| Compound | Symmetry | System | Functional | Remark | Magnetization M [Bohr magnetons per atom] | experiment |
|---|---|---|---|---|---|---|
| hexagonal ordered MnSe0.5Te0.5 | P-6m2 | (11-20) biaxial strain, ε = -0.5% | BLYP | - | 0.0 | - |
| CsCl-type CoSi | Pm-3m | - | DFT (PBE) | - | 0.3 | - |
| tetragonal Ti2Nb2Co5Ni | P4/mmm | -0.75% [110] uniaxial strain | DFT (PBE) | - | 0.4 | - |
| rhombohedral ScBi2FeO6 | R3 | shear strain of +6.75% between the [11-20] and [0001] directions | revPBE | not the ground state | 0.5 | - |
| tetragonal CuMnP | P4/nmm | uniaxial ε_[100] = +2.4%, ε⊥ = 0 | WC | - | 0.0 | - |
| monoclinic NiVSbO6 | Cc | - | DFT (PBEsol) | not the ground state | 0.2 | - |
| VSnS4 | Imma | - | r2SCAN meta-GGA | - | 0.2 | - |
| L12 Fe3Ge | - | - | DFT-LDA | - | 1.5 | saturation moment per atom 1.65 μB (cubic L1_2 (ε1), 0 K) |
| CoFe | P-6m2 | - | DFT (PBE) | not the ground state | 2.0 | CoFe (Pm-3m): saturation moment per atom 2.5 μB (0 K) |
| cubic Ca2NiVO6 | Fm-3m | - | PBE+U | - | 0.1 | - |
| rhombohedral Mn2Te3 | R-3c | (0001) biaxial strain, ε = +0.8% | DFT-LDA | - | 0.0 | - |
| cubic copper peroxide | Fd-3m | - | r2SCAN meta-GGA | - | 0.3 | - |
| tetragonal Fe3Co4Pt | I4/mmm | - | r2SCAN meta-GGA | - | 2.0 | - |
| tetragonal MnFePt6 | P4/mmm | keeping the MnFeNi6 lattice | WC | - | 0.9 | - |
| trigonal MnVPSb | P3m1 | under 2 GPa pressure | DFT (PBEsol) | - | 0.4 | - |
| hexagonal Mn2CO | P-6m2 | - | WC | - | 1.5 | - |